DFT results

Within r²SCAN, a KNd$_{2}$CuS$_{4}$(1 0 0) slab (Cmcm) (top layer KNd$_{2}$CuS$_{4}$, then KNd$_{2}$CuS$_{4}$) is found to have a change in distance of the outermost K atoms from the slab midplane on relaxation of 0.00 Å, a change in distance of the outermost Nd atoms from the slab midplane on relaxation of -0.23 Å and a change in distance of the outermost Cu atoms from the slab midplane on relaxation of -0.47 Å.

Within r²SCAN, the (001) surface of eta-Mn3N2 (I4/mmm) (ending in MnN over Mn) is found to have a change in distance of the outermost N atoms from the slab midplane on relaxation of -0.01 Å and a change in distance of the outermost Mn atoms from the slab midplane on relaxation of -0.10 Å.

a HfGe(1 1 1) slab (Fm$\bar{3}$m) (top layer half a layer of Ge, then Hf) was studied in r²SCAN, where its change in distance of the outermost Ge atoms from the slab midplane on relaxation equals 0.00 Å.

a Sc$_{2}$TeSe$_{2}$(0 1 1) slab (Immm) (top layer Se, then Sc) was studied in r2SCAN+rVV10, where its change in distance of the outermost Se atoms from the slab midplane on relaxation equals -0.04 Å.

Within r²SCAN, the (010) surface of DyP5 (P21/m) (ending in half a plane of DyP over P) is found to have a change in distance of the outermost Dy atoms from the slab midplane on relaxation of -0.57 Å and a change in distance of the outermost P atoms from the slab midplane on relaxation of 0.23 Å.

a Mo$_{6}$Co$_{7}$ μ phase(01$\bar{1}$2) slab (top layer Mo$_{2}$Co$_{2}$, then Co) was studied in r²SCAN, where its change in distance of the outermost Mo atoms from the slab midplane on relaxation equals -0.29 Å and its change in distance of the outermost Co atoms from the slab midplane on relaxation equals 0.04 Å.

Within r²SCAN, the (100) surface of Sc2W3O12 (Pbcn) (ending in O over O and WO) is found to have a change in distance of the outermost O atoms from the slab midplane on relaxation of -0.14 Å.

Within r²SCAN, a MgZr$_{3}$N$_{4}$(1 0 0) slab (I4/mmm) (top layer MgZr$_{3}$N$_{4}$, then MgZr$_{3}$N$_{4}$) is found to have a change in distance of the outermost Zr atoms from the slab midplane on relaxation of -0.11 Å, a change in distance of the outermost N atoms from the slab midplane on relaxation of 0.00 Å and a change in distance of the outermost Mg atoms from the slab midplane on relaxation of -0.05 Å.

Within r2SCAN+rVV10, a BaPd$_{2}$Se$_{4}$(0 0 1) slab (P2$_{1}$/m) (top layer BaSe, then Se) is found to have a change in distance of the outermost Se atoms from the slab midplane on relaxation of 0.08 Å and a change in distance of the outermost Ba atoms from the slab midplane on relaxation of -0.36 Å.

The (0001) surface of Sc4RuCu2Ga (R-3m) (ending in half a plane of Ga over Sc) was studied in r²SCAN, where its change in distance of the outermost Ga atoms from the slab midplane on relaxation equals -0.27 Å.

Within r²SCAN, a SrPd(0 1 0) slab (Cmcm) (top layer Sr, then Pd) is found to have a change in distance of the outermost Sr atoms from the slab midplane on relaxation of 0.02 Å.

Within r²SCAN, a body-centered cubic Mg(1 0 0) slab (top layer half a layer of Mg, then Mg) is found to have a change in distance of the outermost Mg atoms from the slab midplane on relaxation of -0.15 Å.

The (103) surface of Ba2NbO4 (I4/mmm) (ending in half a plane of O over O and Ba) was studied in r²SCAN, where its change in distance of the outermost O atoms from the slab midplane on relaxation equals -0.28 Å.

Within r2SCAN+U, the (001) surface of Ba2LaMoO6 (C2/m) (ending in half a plane of La over O) (remark: The ionisation energy lies outside the usual range, so it may be wrong) is found to have a change in distance of the outermost La atoms from the slab midplane on relaxation of -0.14 Å.

The (100) surface of Y3Au2 (P4/mbm) (ending in half a plane of Y over Au) was studied in r²SCAN, where its change in distance of the outermost Y atoms from the slab midplane on relaxation equals -0.18 Å.

Within r²SCAN, a PbNb$_{3}$S$_{6}$(10$\bar{1}$0) slab (P6$_{3}$/mcm) (top layer NbS$_{2}$, then PbNbS$_{2}$) is found to have a change in distance of the outermost Nb atoms from the slab midplane on relaxation of -0.32 Å and a change in distance of the outermost S atoms from the slab midplane on relaxation of 0.05 Å.